{"compound": "Si3N4 (amorphous, 4.3 NH2 + 4.3 NH per nm²)", "system": "C atom (bonded to 3 H and N; C-N 1.46 Å) of intact adsorbed Hf(NMe2)4, coverage = 0.86/nm2", "method": "PBEsol ΔSCF on r2SCAN+rVV10 geometries", "remark": "its lab check passed, but had no case like this; one small patch, and a learned potential made the glass; the surface is metastable, as it has a lower form; a bond of the surface opens", "binding energy E_b of the carbon 1s level with respect to the vacuum level of the surface without adsorbates (calibrated to one measured line) [eV]": 289.18}
{"compound": "dehydrated a-SiO2 surface carrying free OH groups (1.4 per nm²) alongside strained, exposed Si atoms", "system": "C atom (bonded to 3 H and C; one of 3 alike) of intact adsorbed NEt3, coverage = 0.69/nm2", "method": "PBEsol ΔSCF on r2SCAN+rVV10 geometries", "remark": "its lab check passed, but had no case like this; one small patch, and a learned potential made the glass; the surface is metastable, as it has a lower form", "binding energy E_b of the carbon 1s level with respect to the vacuum level of the surface without adsorbates (calibrated to one measured line) [eV]": 290.77}
{"compound": "Ru(0001)-(2×2) with 0.25 ML of O in hcp sites", "system": "C atom (bonded to 3 H and C) of intact adsorbed HexSH, coverage = 0.99/nm2", "method": "r2SCAN ΔSCF on r2SCAN+rVV10 geometries", "remark": "its lab check passed, but had no case like this", "C 1s XPS peak position on a Fermi-referenced binding-energy scale calibrated with one measured line [eV]": 284.21}
{"compound": "gaseous bis(trimethylsilyl)tellurium (Te(SiMe3)2)", "system": "C atom (bonded to 3 H and Si; one of 6 alike), gas phase, single molecule", "method": "PBEsol ΔSCF on r2SCAN+rVV10 geometries", "remark": "its lab check passed, but lacked some of these elements", "carbon 1s ionisation energy referred to the vacuum level and calibrated against one measured line [eV]": 289.78, "C 1s binding energy shift relative to C bonded to 4 H in gas-phase CH4 [eV]": -1.06}
{"compound": "gaseous bis(acetylacetonato)platinum (Pt(acac)2)", "system": "C atom (bonded to 3 H and C; one of 4 alike), gas phase, single molecule", "method": "r2SCAN ΔSCF on r2SCAN+rVV10 geometries", "remark": "its lab check passed, but lacked some of these elements", "carbon 1s ionisation energy referred to the vacuum level and calibrated against one measured line [eV]": 290.60, "C 1s binding energy shift relative to C bonded to 4 H in gas-phase CH4 [eV]": -0.24, "C 1s XPS shift due to initial-state effects, relative to C with 4 bonded H neighbors in CH4 vapor [eV]": 0.65, "final-state term of ΔBE(C 1s) vs. gas-phase CH4 (reference C bonded to 4 H) [eV]": -0.89}
{"compound": "clean GaAs(110)", "system": "C atom (bonded to 2 O and C) of intact adsorbed acetic acid, coverage = 0.74/nm2", "method": "r2SCAN ΔSCF on r2SCAN+rVV10 geometries", "remark": "its lab check passed, but had no case like this; less sure, as electrons probably drifted into a level that the hole pulls down", "binding energy E_b of the carbon 1s level with respect to the vacuum level of the surface without adsorbates (calibrated to one measured line) [eV]": 293.64}
{"compound": "adsorbate-free Mo(110)", "system": "C atom (in C12H11Mo; bonded to H and 2 C, and to 2 Mo of the surface) of reacted Mo(C6H6)2 (split into C12H11Mo (on Mo) and H (on Mo)), coverage = 0.89/nm2", "method": "RPBE ΔSCF on r2SCAN+rVV10 geometries", "remark": "its lab check passed, but had no case like this; other products may be lower", "C 1s XPS peak position on a Fermi-referenced binding-energy scale calibrated with one measured line [eV]": 284.46}
{"compound": "bare C54-TiSi2(001)", "system": "C atom (bonded to H and 2 C) of intact adsorbed acetylacetone (enol), coverage 0.64 per nm²", "method": "RPBE ΔSCF on r2SCAN+rVV10 geometries", "remark": "its lab check passed, but had no case like this; the thin slab distorts; the surface is metastable, as it has a lower form", "C 1s XPS peak position on a Fermi-referenced binding-energy scale calibrated with one measured line [eV]": 284.17}
{"compound": "gaseous di-sec-butylamine (HNsBu2)", "system": "C atom (bonded to 3 H and C; the 3rd highest in binding energy of 3 such; one of 2 alike), gas phase, single molecule", "method": "HSE06 ΔSCF on r2SCAN+rVV10 geometries", "carbon 1s ionisation energy referred to the vacuum level and calibrated against one measured line [eV]": 290.12, "C 1s binding energy shift relative to C bonded to 4 H in gas-phase CH4 [eV]": -0.72}
{"compound": "clean RuAl(110)", "system": "C atom (in C8H10O2Ru; bonded to O and Ru, and to 2 Ru and Al of the surface; one of 2 alike) of reacted tricarbonyl(2,3-dimethylbutadiene)ruthenium (split into C8H10O2Ru (on Al and Ru) and CO (on Ru)), coverage = 1.00/nm2", "method": "RPBE ΔSCF on r2SCAN+rVV10 geometries", "remark": "its lab check passed, but had no case like this; other products may be lower", "C 1s XPS peak position on a Fermi-referenced binding-energy scale calibrated with one measured line [eV]": 285.19}
{"compound": "clean α-Al2O3(0001) slab", "system": "C atom (bonded to 3 H and C; C-C 1.49 Å) of intact adsorbed acetone, coverage = 0.73/nm2", "method": "HSE06 ΔSCF on r2SCAN+rVV10 geometries", "remark": "less sure, as electrons probably drifted into a level that the hole pulls down", "binding energy E_b of the carbon 1s level with respect to the vacuum level of the surface without adsorbates (calibrated to one measured line) [eV]": 291.88}
{"compound": "adsorbate-free Co(0001)", "system": "C atom (bonded to H and 2 C, and to Co of the surface; C-C 1.42 to 1.44 Å, C-surface Co 2.04 Å; one of 3 alike) of intact adsorbed aniline, coverage = 1.19/nm2", "method": "RPBE ΔSCF on r2SCAN+rVV10 geometries", "remark": "its lab check passed, but had no case like this", "C 1s XPS peak position on a Fermi-referenced binding-energy scale calibrated with one measured line [eV]": 284.50}